ordered Sn0.5Ge0.4375Si0.0625 (P1), P atom occupying a Ge lattice site (site 6 of 7), 1 out of 14 by r2SCAN => substitution energy 0.5 eV
zirconium disulfide (ZrS2) (R-3m), isolated sheet, 1L by HSE06+BSE => ground-state direct-exciton binding energy 0.630 eV, optical gap (lowest bright exciton) 1.915 eV
ordered Sc0.75Ga0.25N (Pmmm), Si atom occupying a N lattice site (site 4 of 5), with 3.12% silicon by PBEsol => calculated HOMO-LUMO energy gap ΔE_HL 0.000 eV
lithium niobate-type magnesium titanate, Ir atom occupying a Ti lattice site, with 12.5% iridium by PBEsol0 (remark: doubtful) => calculated largest gap near E_F 2.263 eV, calculated HOMO-LUMO energy gap ΔE_HL 2.263 eV; vs observed: undoped MgTiO3 (R-3): band gap = 3.7 eV (298 K)
Mg5Zn (P-6m2), (11-20) surface, 4.7 Å film by HSE06 => work function φ 3.6 eV
Zr4NbNi5Sn5 (R3m), Cd atom occupying a Sn lattice site (site 5 of 5), 1 out of 15 by PET-MAD-S 1.6 (machine-learned potential) => substitution energy 1.7 eV
YbPb (110) (P4/mmm), film thickness 12.5 Å by r2SCAN => average nearest-neighbor distance 3.361 Å, separation of the film's two opposite outermost atomic planes 10.19 Å, shortest interatomic distance 3.356 Å
LaLu2AlO6 (Pmn21) by r2SCAN+D3(BJ) => atomic volume 13 Å^3/atom
Ti2VAu (P42/mmc), neutral V vacancy, 32-atom cell, from the pure elements by optPBE-vdW (remark: doubtful: it includes the strain energy of another functional's geometry) => defect formation enthalpy ΔH_f 2.3 eV
Ba3InSb2O9 (P-3m1) by MACE-MPA-0 (machine-learned potential) => compression modulus 114 GPa
weberite Na2NiFeF7, In atom occupying a Ni lattice site, 1 out of 4 by PBEsol (remark: not the ground state) => net spin magnetisation per cell 25 Bohr magnetons, max. atomic spin moment m_s 3.919 Bohr magnetons
Ir2CoZn (P4mm) by r2SCAN => magnetization M 0.4 μB/atom
Ba2CuZn (P63/mmc), Fe atom occupying a Cu lattice site, 1 out of 8 by r2SCAN (remark: doubtful) => spin polarization near the Fermi level 1.96 %, net spin magnetisation per cell 2.765 Bohr magnetons
Ti4Pd (101) (I4/mmm), film thickness 9.1 Å by PBEsol => work function φ 3.4 eV
ZrTeSe4 (P2/m) by mTASK (remark: doubtful) => average electron effective mass 0.39 mₑ
Ta3Mo3C4 (P4mm), neutral Ta-on-Mo antisite (site 1 of 3), 40-atom cell, from the pure elements by SOGGA (remark: doubtful: it includes the strain energy of another functional's geometry) => defect formation enthalpy ΔH_f -0.6 eV